formula, space group, functional, result
Cs2Bi2O5, No. 1, MACE-MPA-0 (machine-learned potential), arithmetic mean of the Voigt and Reuss shear moduli 8.96 GPa; VRH-averaged elastic modulus E 23.04 GPa; Poisson's ratio (Voigt–Reuss–Hill average) 0.286
Hf3Zr3TiN7, No. 107, SevenNet-l3i5 (machine-learned potential), arithmetic mean of the Voigt and Reuss shear moduli 122.0 GPa; VRH-averaged elastic modulus E 315.4 GPa; elastic modulus C11 409.2 GPa; elastic modulus C12 214.8 GPa; elastic modulus C13 139.5 GPa; elastic modulus C33 471.8 GPa
Sc2CoAs, Amm2, PET-OMat-S (machine-learned potential), arithmetic mean of the Voigt and Reuss shear moduli 48.57 GPa; VRH-averaged elastic modulus E 125.8 GPa; Poisson's ratio (Voigt–Reuss–Hill average) 0.295; longitudinal sound speed in the polycrystalline material 5.626 km s⁻¹; polycrystalline transverse sound velocity 3.032 km s⁻¹; Debye temperature derived from elastic moduli 387.5 K
V9Te5Se3, No. 1, MACE-MPA-0 (machine-learned potential), arithmetic mean of the Voigt and Reuss shear moduli 29.84 GPa; VRH-averaged elastic modulus E 75.13 GPa; highest Γ-point phonon frequency of the simulation cell 216.0 cm^-1; Poisson's ratio (Voigt–Reuss–Hill average) 0.259; longitudinal sound speed in the polycrystalline material 3.737 km s⁻¹; polycrystalline transverse sound velocity 2.132 km s⁻¹